Calculated properties

With r2SCAN, we obtain for Ti$_5$Al$_2$C$_2$N (space group No. 166) (remark: metallic, and in good metals electrons carry most of the heat) a K/G of 1.26, a longitudinal acoustic velocity of 8.95 km/s, a transverse wave speed c$_T$ of 5.56 km/s, an average sound velocity of 6.13 km/s, a characteristic Debye temperature Θ of 779 K and a κ$_{min}$ of 2.0 W/m·K.
With r2SCAN, we obtain for ZrNb$_2$Ir (space group No. 216) (remark: metallic, and in good metals electrons carry most of the heat) a K/G of 2.66, a longitudinal acoustic velocity of 5.17 km/s, a transverse wave speed c$_T$ of 2.59 km/s, an average sound velocity of 2.90 km/s, a characteristic Debye temperature Θ of 333 K and a κ$_{min}$ of 0.85 W/m·K.